Calculated properties

DFT-r2SCAN gives Fe2Mn3Si3 [P63/mcm, hexagonal] a theoretical density of 6.15 g/cc, a cohesive energy (E_coh) of 4.49 eV/atom and a Fermi-level density of states of 0.389 per eV per atom.
r2SCAN+U gives MnMgO2 [R-3m, rhombohedral] a theoretical density of 4.55 g/cc and a formation energy with respect to competing phases of 18 meV atom⁻¹.